DFT results

PBEsol ΔSCF on r²SCAN+rVV10 geometries gives a Sb atom (in H2Sb; bonded to 2 H, and to 3 Cu of the surface) of reacted SbH3 (split into H2Sb (on Cu) and H (on Cu)) on bare Cu(111) (coverage 1.14 per nm²) (remark: its lab check passed, but had no case like this; its calibration, in a metal, may not carry over; other products may be lower) a Sb 3d5/2 BE (vs. E<sub>F</sub>, one-point calibration to experiment) of 528.17 eV.